Calculated properties

We ran r2SCAN+rVV10//rev-vdW-DF2 on the reaction Al(CH3)3* → Al(CH3)2* + CH3* on Ru(0001) precovered with 2.5 acac per nm² (1.59 nm² cell, acac: acetylacetonate) (remark: the same calculation in rev-vdW-DF2 missed its lab check on clean surfaces' barriers; an adsorbed state may be short-lived; the barrier may be too low, as DFT didn't follow the whole path; the saddle is mainly another motion than the bond's breaking) and found that its activation barrier from the adsorbed reactant is 0.25 eV.

We ran HSE06+rVV10 on r2SCAN+rVV10 geometries on one Re atom on suspended single-layer 1H-MoSe2 with one O substituting for Se on the upper side (adsorbed from above, 81-atom sheet supercell) and found that its highest filled level relative to the vacuum (on the atom's side) is -5.24 eV and its lowest empty level relative to the vacuum (on the atom's side) is -4.14 eV.

When an Be atom dissolved interstitially in amorphous W50Si20N30 (geometry-optimized from the largest cavities, site average) is calculated with PBEsol on r2SCAN geometries (remark: not checked against measurements; a learned potential made the glass), the solution energy (against bulk Be) is -0.48 eV.

We ran optB88-vdW on rev-vdW-DF2 geometries on an ordered monolayer of the alkene C6H12 (Si-H* + R-CH=CH2 → Si-CH2CH2R*, R = butyl) on H/Si(110) (1 ML, on-top sites) (4.79 molecules/nm², 2 per cell) (remark: not checked against measurements) and found that its reaction energy per molecule (from the uncoated surface and the gas, negative if favourable) is -1.78 eV.

When adsorbed CH3C on the (100) surface of iridium (1.19 nm² of surface per periodic cell) is calculated with RPBE//rev-vdW-DF2 (remark: a forced packing, past saturation), the mean formation energy per adsorbate (10.9 per nm², against CH4(g) and H2(g)) is 2.56 eV.

We ran r2SCAN+rVV10 on ZrO2:Sc (Pca2₁, 12.5% cation-site substitution, 3.12% of O sites vacant for charge balance) (film orientation (001), biaxial strain +2%, alloy model: one Zr28Sc4O62 SQS, domain state: single, tensor axes: 1 = long axis, 3 = P direction from the fluorite reference) (remark: the polar phase is strongly distorted) and found that its clamped-ion piezoelectric constant e33 is 0.48 C/m², its internal-strain part of the piezoelectric constant e33 is -2.01 C/m² and its clamped-ion elastic constant C33 is 405 GPa.

We ran r2SCAN meta-GGA on an O vacancy with added H and NH2 near the interface of SiO2 on Si(001) (model 2) (0.8 Å into the Si from interface 1) (remark: one site in one model; one charge is only metastable; a lower structure may be missing; the same calculation in HSE06 missed its lab check) and found that its transition level above valence band of Si (+2/0) is -0.04 eV and its transition level above valence band of Si (+1/0) is -0.13 eV.

When Ir on Hf's site in monoclinic HfO2 (space group P21/c) (charge -2, spin 1/2, about C1 symmetry, nucleus: Hf with 7 O at 2.05 to 2.27 Å and 1 Ir at 2.85 Å, 2.85 Å from the atom with the most spin) is calculated with DD-PBE0 on HSE06 geometries (remark: hardly checked against measurements for such a metal; this charge is never the stable one; the isotropic part lacks core polarization), the isotropic ¹⁷⁷Hf hyperfine coupling a is -5.28 MHz and the axial ¹⁷⁷Hf hyperfine coupling b (A∥ = a + 2b) is -0.43 MHz.

When Rh(acac)(CO)2* → Rh(CH3C(O)CHC(CH2)O)(CO)2* + H* on Rh(211) with 5.6 preadsorbed Al atoms per nm² (1.78 nm² cell, acac: acetylacetonate) is calculated with RPBE//rev-vdW-DF2 (remark: the clean surface's value is doubtful; it binds differently on the clean surface), the energy of the transition state less that on the clean surface, both relative to the gas is -0.72 eV.

When an O atom (neighbours Ga at 1.86 Å (which has 4 O), Zn at 1.94 Å (4 O), In at 2.21 Å (6 O)) in low-density a-InGaZnO4 (ρ = 5.24 g/cm³) (defect-free, melt-quenched sample 5, broadened by 1 eV, energy scale aligned to the experimental peak of ZnO) is calculated with r2SCAN with half a core hole (remark: such values missed their lab check; a learned potential made the glass), the peak energy of the O K-edge absorption (5th of 5 peaks) is 543.2 eV.

When the (P_{N}–Ga_{i}) defect complex in GaN (gallium(III) nitride) (charge state +1, C1 symmetry) is calculated with RPBE at r2SCAN's lattice, the mean distance from P to 5 Ga neighbours (for the defect's P) is 2.281 Å.

We ran r2SCAN meta-GGA on nitrogen substituting for oxygen in amorphous gallium zinc oxide with Ga:Zn = 5:1 (on a threefold-coordinated O site with Ga (1.81, 1.92 Å) and Zn (2.02 Å) neighbors in the pristine host) (remark: a learned potential made the glass; not checked against measurements, and a related check on crystals missed; a single hole may be bound too weakly; one site in one model) and found that its transition level below conduction band (+1/0) is 1.43 eV, its transition level below conduction band (0/-1) is 1.06 eV, its transition level above valence band (+1/0) is 0.81 eV and its transition level above valence band (0/-1) is 1.18 eV.